| compound | symmetry | case | theory | volume [Å³/atom] |
|---|---|---|---|---|
| MgSiN2 | P3m1 | +1% biaxial strain in the (0001) plane | SevenNet-l3i5 (machine-learned potential) | 11 |
| TaVCN | R3m | - | DFT (PBE) | 10 |